{"formula": "CrIr2Te4", "sg": "C2/m", "xc": "PET-OMat-S (machine-learned potential)", "lowest zone-center optical phonon frequency (negative if imaginary) [cm-1]": 68.01}
{"formula": "PdCo3SiGe3", "sg": "Cm, No. 8", "case": "-2.4% biaxial strain parallel to (100), zero out-of-plane strain", "xc": "MACE-MPA-0 (machine-learned potential)", "energy relative to the unstrained structure [meV atom⁻¹]": 17.85, "direction-averaged in-plane stress σ_ip (positive for tension) [GPa]": -9.402}